1. bare TiN(100) versus amorphous SiO2 with 4.1 OH per nm², initial uptake of bis(cyclopentadienyl)ruthenium after the inhibitor butanal (100 Pa; a full layer wherever it stays), precursor gas at 10 Pa: transition-state theory on r2SCAN+rVV10 (no better than guessing on published processes) (remark: this method missed its lab check on sticking probabilities; first steps on ideal surfaces, not a film's selectivity; one patch of a glass that a learned potential made; the limits are for a further step that takes 1 s or no time; the slab has a lower form; this approach missed its lab check on selectivity; uptake on TiN(100) is rough) lower limit of the base-10 logarithm of the rate of uptake on TiN(100) relative to that on SiO2 at 150 °C -33.0, lower limit of the base-10 logarithm of the rate of uptake on TiN(100) relative to that on SiO2 at 250 °C -29.9, lower limit of the base-10 logarithm of the rate of uptake on TiN(100) relative to that on SiO2 at 350 °C -27.7, upper end of the estimated range of log10 of the TiN(100)-to-SiO2 uptake rate ratio at 150 °C -21.5, upper end of the estimated range of log10 of the TiN(100)-to-SiO2 uptake rate ratio at 250 °C -18.2, upper end of the estimated range of log10 of the TiN(100)-to-SiO2 uptake rate ratio at 350 °C -15.9